formula & space group & case & functional & remark & ¹⁷O Fermi contact term [MHz] & anisotropic ¹⁷O hyperfine coupling constant b (A∥ = a + 2b) [MHz] & oxygen-17 quadrupole coupling constant (QCC) [MHz] & spin-up minus spin-down electron count in the atom's Voronoi cell [electrons] \\
\hline
alpha-Al2O3 & R-3c & Ga on Al's site next to Y on Al's site, charge -1, spin 1/2, about C1 symmetry, nucleus: O with 3 Al at 1.84 to 1.94 Å and 1 Ga at 1.94 Å, 1.94 Å from the atom with the most spin & PBEsol on HSE06 geometries & this charge is never the stable one & -122 & -11.5 & 1.86 & 0.080 \\
HfZrO4 & Pc & Al on Hf's site next to Ti on Hf's site, polar orthorhombic phase, Hf and Zr in alternate (001) planes, charge 0, spin 1/2, about C1 symmetry, nucleus: O with 1 Al at 2.02 Å, 1 Hf at 2.05 Å, 1 Zr at 2.19 Å and 1 O at 2.26 Å, 2.26 Å from the atom with the most spin & PBEsol on HSE06 geometries & a lower, rearranged state exists & -44.6 & -43.4 & -3.45 & 0.277 \\
monoclinic HfO2 & P21/c & S on O's site next to Sc on Hf's site, charge 0, spin 1/2, on the O site with 3 Hf at a mean 2.08 Å, about C1 symmetry, nucleus: O with 2 Hf at 2.04 to 2.07 Å and 1 Sc at 2.25 Å, 2.35 Å from the atom with the most spin & DD-PBE0 on HSE06 geometries & this charge is never the stable one & -55.2 & -45.9 & -3.54 & 0.276 \\